amorphous phase of In-Ga-Zn-O with 10:1:1 cation stoichiometry, O atom (bonded to 4 In at 2.12 to 2.24 Å), defect-free, quenched sample 1
functional: r²SCAN
remark: such values missed their lab check; a learned potential made the glass
¹⁷O quadrupolar coupling constant C_Q: -1.72 MHz
EFG asymmetry parameter η: 0.79

the gas-phase dissociative electron attachment e⁻ + TiCl3I → TiCl2I⁻ + Cl
functional: PBE0-D3(BJ)//ωB97X-D3(BJ)
remark: not checked against measurements
thermochemical onset at 0 K: 1.55 eV